| formula | symmetry | case | functional | result |
|---|---|---|---|---|
| SrCu | P63/mmc | Pd substituting for Cu (site 2 of 2), 1 in 16 | rev-vdW-DF2 | electronic density of states near the Fermi level (within about 0.4 eV) 0.579 states/eV per atom |
| Cs2WClBr5 | I4mm, #107 | - | HSE | electronic density of states near the Fermi level (within about 0.4 eV) 0.308 states/eV per atom |
| HfTa3V8 | P3m1 | Bi substituting for Ta (next to 4 Ta and 12 V), 11.1% Bi | r²SCAN+D3(BJ) | electronic density of states near the Fermi level (within about 0.4 eV) 1.094 states/eV per atom |
| LuCu2Si2 | I4/mmm, #139 | neutral Si-site vacancy (VSi), 25-atom cell | HSE | electronic density of states near the Fermi level (within about 0.4 eV) 0.228 states/eV per atom |
| ScZn2 | P-62m, #189 | - | GGA-PBEsol | electronic density of states near the Fermi level (within about 0.4 eV) 0.540 states/eV per atom |
| Hf3VS4Se4 | Pm, #6 | - | BEEF-vdW | electronic density of states near the Fermi level (within about 0.4 eV) 0.339 states/eV per atom; spin polarisation near the Fermi level 76.23 %; maximum spin magnetic moment on a single atom 1.227 Bohr magnetons |
| Ag6Cu | I4/mmm, #139 | Au incorporated on the Ag sublattice (AuAg) (site 1 of 3), 1 in 30 | SOGGA11 | electronic density of states near the Fermi level (within about 0.4 eV) 0.288 states/eV per atom |
| Al6NAsSb4 | C2, #5 | - | GGA-PBEsol | electronic density of states near the Fermi level (within about 0.4 eV) 0.186 states/eV per atom |
| ZnCrNiO4 | Imma, #74 | S incorporated on the O sublattice (SO) (next to 1 Cr, 2 Ni and 1 Zn), 1 in 16 | r²SCAN | electronic density of states near the Fermi level (within about 0.4 eV) 0.303 states/eV per atom; spin polarisation near the Fermi level 99.71 %; total spin magnetic moment of the cell 16 Bohr magnetons; maximum spin magnetic moment on a single atom 2.483 Bohr magnetons |
| Mg4Zr2AgAu3Ga4 | Pm, #6 | - | r²SCAN | electronic density of states near the Fermi level (within about 0.4 eV) 0.400 states/eV per atom; mixing enthalpy with respect to R-3m Mg2ZrAu2Ga2 and R-3m Mg2ZrAg2Ga2 1.766 meV per atom |
| Y2Pd4GaSn3 | P-4m2, #115 | neutral Sn-site vacancy (VSn) (5-fold site), 30-atom cell | HISS | electronic density of states near the Fermi level (within about 0.4 eV) 0.411 states/eV per atom |
| LaPd | Pnma, #62 | Zr incorporated on the La sublattice (ZrLa), 12.5% Zr | TM | electronic density of states near the Fermi level (within about 0.4 eV) 0.785 states/eV per atom |